Simulation summary

With DFT (r2SCAN), we obtain for P at the [1-100](11-21) STGB in hcp Ru (tilt axis [1-100], boundary plane (11-21)) (one impurity atom per 0.84 nm²) (remark: this method missed its lab check) a solute binding energy at the most stable site relative to a substitutional site in bulk Ru, negative if bound of -1.17 eV.